DFT results

tetragonal AlCo2Ti2(100) surface (space group P4/mbm, No. 127), d_slab = 13.5 Å / r2SCAN / mean distance to the closest neighbouring atom 2.436 Å / distance between the top and bottom atomic planes of the slab 12.37 Å / shortest interatomic contact 2.336 Å
SnSi3C (space group Imm2), (010) surface, 5.6 Å film / r2SCAN / mean distance to the closest neighbouring atom 2.154 Å / distance between the top and bottom atomic planes of the slab 4.751 Å / shortest interatomic contact 1.361 Å